DFT results

the reaction cyclo[C(CH2O)CHCHCHCH]* + O* → cyclo[C(CHO)CHCHCHCH]* + OH* on Pt(111) by rev-vdW-DF2 (remark: not checked against measurements) -> reaction energy (each species adsorbed separately) -0.46 eV